nickeline (NiAs) (P63/mmc), r2SCAN structure; r2SCAN + SOC + Boltzmann transport with a constant mean free path (remark: the same calculation in r2SCAN missed its lab check; the lattice has imaginary phonons at 295 K in one or more functionals; the mean Hall coefficient's sign depends on the scattering that is assumed); ordinary weak-field Hall coefficient at 295 K (negative if electron-like) (field along a): 0.167 ×10⁻¹⁰ m³/C; ordinary weak-field Hall coefficient at 295 K (negative if electron-like) (field along c): -1.40 ×10⁻¹⁰ m³/C; ordinary weak-field Hall coefficient at 295 K (negative if electron-like) (averaged over directions): -0.355 ×10⁻¹⁰ m³/C
gas-phase reaction AsMe3 + H2O → AsMe2(OH) + CH4; PBE0-D3(BJ); magnitude of the transition state's imaginary frequency: 790 cm-1; O-H distance in the transition state (breaking bond): 1.082 Å; As-C distance in the transition state (breaking bond): 2.507 Å; C-H distance in the transition state (forming bond): 1.558 Å; As-O distance in the transition state (forming bond): 2.155 Å